Within EAM (force field), TaW2Pt (space group Fm-3m) is found to have a Hill shear modulus of 91.28 GPa, an E_VRH of 243.9 GPa, an elastic stiffness constant C11 of 341.9 GPa, an elastic stiffness constant C12 of 200.7 GPa, an elastic stiffness constant C44 of 108.4 GPa and a polycrystalline Poisson's ratio ν (Hill average) of 0.336.
Within PET-OMat-S (machine-learned potential), Ta7Ir (space group Im-3m) is found to have a Hill shear modulus of 62.14 GPa, an E_VRH of 169.9 GPa, an elastic stiffness constant C11 of 306.7 GPa, an elastic stiffness constant C12 of 167.0 GPa, an elastic stiffness constant C44 of 57.47 GPa and a polycrystalline Poisson's ratio ν (Hill average) of 0.367.
Within MACE-MPA-0 (machine-learned potential), FeNi2 (space group Pnma) is found to have a Hill shear modulus of 92.29 GPa, an E_VRH of 239.2 GPa, a polycrystalline Poisson's ratio ν (Hill average) of 0.296, a longitudinal wave speed cL in a polycrystal of 6.119 km s⁻¹, a S-wave velocity of the polycrystalline material of 3.294 km s⁻¹ and a Debye temperature ΘD from the average sound velocity of 488.3 K.
Within PET-OMat-S (machine-learned potential), SrNi2In2 (space group C2/m) is found to have a Hill shear modulus of 24.52 GPa, an E_VRH of 64.06 GPa, a polycrystalline Poisson's ratio ν (Hill average) of 0.306, a longitudinal wave speed cL in a polycrystal of 3.643 km s⁻¹, a S-wave velocity of the polycrystalline material of 1.925 km s⁻¹ and a Debye temperature ΘD from the average sound velocity of 229.3 K.
Hf2OsAl3 (space group P6_3/mmc) was studied in MACE-MPA-0 (machine-learned potential), where its Hill shear modulus equals 72.50 GPa, its E_VRH equals 190.2 GPa, its elastic stiffness constant C11 equals 234.7 GPa, its elastic stiffness constant C12 equals 129.4 GPa, its elastic stiffness constant C13 equals 125.0 GPa and its elastic stiffness constant C33 equals 296.8 GPa.
RuSi3O8 (space group Immm) was studied in SevenNet-l3i5 (machine-learned potential), where its Hill shear modulus equals 144.3 GPa, its E_VRH equals 372.9 GPa, its polycrystalline Poisson's ratio ν (Hill average) equals 0.292, its longitudinal wave speed cL in a polycrystal equals 10.01 km s⁻¹, its S-wave velocity of the polycrystalline material equals 5.427 km s⁻¹ and its Debye temperature ΘD from the average sound velocity equals 871.7 K.
InAlCl6 (space group C2) was studied in PET-OMat-S+D3(BJ) (machine-learned potential), where its Hill shear modulus equals 9.35 GPa, its E_VRH equals 23.85 GPa and its polycrystalline Poisson's ratio ν (Hill average) equals 0.276.
Within PET-OMat-S (machine-learned potential), Y2Mn3CoGa4 (space group P-4m2) (remark: not the ground state) is found to have a Hill shear modulus of 33.83 GPa, an E_VRH of 90.05 GPa, an elastic stiffness constant C11 of 102.9 GPa, an elastic stiffness constant C12 of 76.97 GPa, an elastic stiffness constant C13 of 77.51 GPa and an elastic stiffness constant C33 of 137.8 GPa.
VRuPd2 (space group P4/mmm) (constrained to the VRuCo2 lattice) was studied in PET-OMat-S (machine-learned potential), where its Hill shear modulus equals 211.4 GPa, its E_VRH equals 558.6 GPa, its elastic stiffness constant C11 equals 683.2 GPa, its elastic stiffness constant C12 equals 429.9 GPa, its elastic stiffness constant C13 equals 430.0 GPa and its elastic stiffness constant C33 equals 730.9 GPa.
Within SevenNet-0+D3(BJ) (machine-learned potential), LaFI2 (space group R3m) is found to have a Hill shear modulus of 9.24 GPa, an E_VRH of 24.07 GPa, an elastic stiffness constant C11 of 54.74 GPa, an elastic stiffness constant C12 of 28.16 GPa, an elastic stiffness constant C13 of 6.47 GPa and an elastic stiffness constant C33 of 21.32 GPa.
Within PET-OMAD-S (machine-learned potential), In2YAl2N5 (space group I-4m2) is found to have a Hill shear modulus of 51.31 GPa, an E_VRH of 138.0 GPa, an elastic stiffness constant C11 of 272.4 GPa, an elastic stiffness constant C12 of 69.46 GPa, an elastic stiffness constant C13 of 114.9 GPa and an elastic stiffness constant C33 of 197.7 GPa.
PbO (space group P4/nmm) was studied in rev-vdW-DF2, where its Hill shear modulus equals 16.63 GPa, its E_VRH equals 43.17 GPa, its elastic stiffness constant C11 equals 116.2 GPa, its elastic stiffness constant C12 equals 33.27 GPa, its elastic stiffness constant C13 equals 13.67 GPa and its elastic stiffness constant C33 equals 32.85 GPa.
Within EAM (force field), TaW5Mo (space group Fmm2) is found to have a Hill shear modulus of 135.4 GPa, an E_VRH of 350.9 GPa, a polycrystalline Poisson's ratio ν (Hill average) of 0.295, a longitudinal wave speed cL in a polycrystal of 5.144 km s⁻¹, a S-wave velocity of the polycrystalline material of 2.772 km s⁻¹ and a Debye temperature ΘD from the average sound velocity of 364.9 K.
Within MACE-MPA-0 (machine-learned potential), CrTi2NbN4 (space group R3m) is found to have a Hill shear modulus of 118.1 GPa, an E_VRH of 307.7 GPa, an elastic stiffness constant C11 of 419.3 GPa, an elastic stiffness constant C12 of 177.0 GPa, an elastic stiffness constant C13 of 198.3 GPa and an elastic stiffness constant C33 of 354.6 GPa.
Fe3Ni2 (space group R-3m) was studied in EAM (force field), where its Hill shear modulus equals 44.32 GPa, its E_VRH equals 119.4 GPa, its polycrystalline Poisson's ratio ν (Hill average) equals 0.347, its longitudinal wave speed cL in a polycrystal equals 4.776 km s⁻¹, its S-wave velocity of the polycrystalline material equals 2.311 km s⁻¹ and its Debye temperature ΘD from the average sound velocity equals 343.6 K. As measured, Fe0.60Ni0.40 (alloy, Fm-3m) has a shear modulus of 72 GPa (paramagnetic-state modulus).
Within GFN1-xTB (tight binding), Ga3AlPAs3 (space group P3m1) is found to have a Hill shear modulus of 31.82 GPa, an E_VRH of 81.15 GPa, an elastic stiffness constant C11 of 106.9 GPa, an elastic stiffness constant C12 of 42.81 GPa, an elastic stiffness constant C13 of 29.02 GPa and an elastic stiffness constant C33 of 126.4 GPa.
Zr3AlC (space group Pm-3m) was studied in PET-OMat-S (machine-learned potential), where its Hill shear modulus equals 75.49 GPa, its E_VRH equals 190.1 GPa, its elastic stiffness constant C11 equals 244.2 GPa, its elastic stiffness constant C12 equals 75.20 GPa, its elastic stiffness constant C44 equals 70.01 GPa and its polycrystalline Poisson's ratio ν (Hill average) equals 0.259.
MgIn2S4 (space group R-3m) was studied in rev-vdW-DF2, where its Hill shear modulus equals 16.73 GPa, its E_VRH equals 43.46 GPa, its elastic stiffness constant C11 equals 80.32 GPa, its elastic stiffness constant C12 equals 34.27 GPa and its elastic stiffness constant C13 equals 16.04 GPa.
Within MACE-MPA-0 (machine-learned potential), Ca2CoPO6 (space group Fm-3m) is found to have a Hill shear modulus of 66.17 GPa, an E_VRH of 172.6 GPa, an elastic stiffness constant C11 of 194.1 GPa, an elastic stiffness constant C12 of 123.7 GPa, an elastic stiffness constant C44 of 100.9 GPa and a polycrystalline Poisson's ratio ν (Hill average) of 0.304.
Within MACE-MPA-0 (machine-learned potential), SrCuO6I (space group P-31c) is found to have a Hill shear modulus of 34.16 GPa, an E_VRH of 89.54 GPa, a highest phonon frequency at q = 0 for the cell used in the calculation of 626.2 cm-1, an energy per atom referenced to the P312 atomic arrangement of -2.938 meV atom⁻¹, a polycrystalline Poisson's ratio ν (Hill average) of 0.310 and a longitudinal wave speed cL in a polycrystal of 5.066 km s⁻¹.
ZnHgTe2 (space group P2_1/m) was studied in rev-vdW-DF2, where its Hill shear modulus equals 10.18 GPa, its E_VRH equals 26.29 GPa and its polycrystalline Poisson's ratio ν (Hill average) equals 0.292.
Within PBEsol, Mg3CdN2O (space group P4/mmm) is found to have a Hill shear modulus of 60.76 GPa, an E_VRH of 155.7 GPa, an elastic stiffness constant C11 of 215.8 GPa, an elastic stiffness constant C12 of 50.86 GPa, an elastic stiffness constant C13 of 62.19 GPa and an elastic stiffness constant C33 of 303.0 GPa.
Within PET-OMat-S (machine-learned potential), CaAg5AlGa (space group Cmcm) is found to have a Hill shear modulus of 16.08 GPa, an E_VRH of 44.51 GPa, a polycrystalline Poisson's ratio ν (Hill average) of 0.384, a longitudinal wave speed cL in a polycrystal of 3.399 km s⁻¹, a S-wave velocity of the polycrystalline material of 1.475 km s⁻¹ and a Debye temperature ΘD from the average sound velocity of 185.9 K.
Within PET-OMat-S (machine-learned potential), Cu3SbTe4 (space group I-42m) is found to have a Hill shear modulus of 13.58 GPa, an E_VRH of 37.36 GPa, an elastic stiffness constant C11 of 64.53 GPa, an elastic stiffness constant C12 of 43.18 GPa, an elastic stiffness constant C13 of 43.53 GPa and an elastic stiffness constant C33 of 61.04 GPa.
Mg2CuGaSe4 (space group I-4) was studied in MACE-MPA-0+D3(BJ) (machine-learned potential), where its Hill shear modulus equals 19.66 GPa, its E_VRH equals 52.93 GPa, its elastic stiffness constant C11 equals 72.26 GPa, its elastic stiffness constant C12 equals 49.60 GPa, its elastic stiffness constant C13 equals 49.81 GPa and its elastic stiffness constant C33 equals 72.63 GPa.
Within SevenNet-l3i5 (machine-learned potential), MnRhPt6 (space group I4/mmm) is found to have a Hill shear modulus of 69.82 GPa, an E_VRH of 191.6 GPa, a polycrystalline Poisson's ratio ν (Hill average) of 0.372, a longitudinal wave speed cL in a polycrystal of 4.364 km s⁻¹, a S-wave velocity of the polycrystalline material of 1.968 km s⁻¹ and a Debye temperature ΘD from the average sound velocity of 266.2 K.
MgPb3SnTe5 (space group R3m) was studied in MACE-MPA-0 (machine-learned potential), where its Hill shear modulus equals 20.42 GPa, its E_VRH equals 52.20 GPa, its elastic stiffness constant C11 equals 62.47 GPa, its elastic stiffness constant C12 equals 23.59 GPa, its elastic stiffness constant C13 equals 29.99 GPa and its elastic stiffness constant C33 equals 61.43 GPa.
Within PET-OMat-S (machine-learned potential), HfRh6Ga (space group P4/mmm) is found to have a Hill shear modulus of 81.31 GPa, an E_VRH of 215.6 GPa, an elastic stiffness constant C11 of 340.0 GPa, an elastic stiffness constant C12 of 102.9 GPa, an elastic stiffness constant C13 of 176.7 GPa and an elastic stiffness constant C33 of 266.3 GPa.
WCo4 (space group I4/m) was studied in PET-OMat-S (machine-learned potential), where its Hill shear modulus equals 109.7 GPa, its E_VRH equals 280.9 GPa, its elastic stiffness constant C11 equals 335.5 GPa, its elastic stiffness constant C12 equals 134.3 GPa, its elastic stiffness constant C13 equals 172.1 GPa and its elastic stiffness constant C33 equals 292.3 GPa.
Hg2Pt2Ga (space group Immm) was studied in PET-MAD-S 1.6 (machine-learned potential), where its Hill shear modulus equals 23.32 GPa, its E_VRH equals 65.34 GPa, its polycrystalline Poisson's ratio ν (Hill average) equals 0.401, its longitudinal wave speed cL in a polycrystal equals 3.063 km s⁻¹, its S-wave velocity of the polycrystalline material equals 1.244 km s⁻¹ and its Debye temperature ΘD from the average sound velocity equals 157.2 K.
Within PBEsol, Hg3STe2 (space group Imm2) is found to have a Hill shear modulus of 14.31 GPa, an E_VRH of 38.92 GPa, a polycrystalline Poisson's ratio ν (Hill average) of 0.360, a longitudinal wave speed cL in a polycrystal of 2.886 km s⁻¹, a S-wave velocity of the polycrystalline material of 1.350 km s⁻¹ and a Debye temperature ΘD from the average sound velocity of 143.5 K.
Hg3Zn2S5 (space group I-4m2) was studied in Stillinger-Weber (force field), where its Hill shear modulus equals 21.75 GPa, its E_VRH equals 59.56 GPa, its elastic stiffness constant C11 equals 121.2 GPa, its elastic stiffness constant C12 equals 50.82 GPa, its elastic stiffness constant C13 equals 60.50 GPa and its elastic stiffness constant C33 equals 97.84 GPa.